Simulation summary

Task: estimate the SCAN result for Ba2SrZr2TiO9 in P-3m1, trigonal.
Answer: directionally averaged hole effective mass (harmonic mean) 1.247 mₑ

Q: What does hybrid DFT (HSE06) give for C12H28NiP2Se4 in P21/c, monoclinic (under an applied pressure of 1.5 GPa) (remark: doubtful)?
A: The directionally averaged hole effective mass (harmonic mean) is 4.320 mₑ.